When ScU3Co6Ge2 (space group P3m1) is calculated with SevenNet-0 (machine-learned potential), the bulk modulus K is 134 GPa.

We ran PBEsol on Ti₅Ru₆Sb (space group Immm, #71) and found that its bulk modulus K is 234 GPa.

We ran PBEsol on CsKCdPb (space group Ama2, #40) and found that its bulk modulus K is 12 GPa.

We ran PET-OMAD-S (machine-learned potential) on Ca₂Ir₂In (space group P4/mbm, #127) and found that its bulk modulus K is 90 GPa.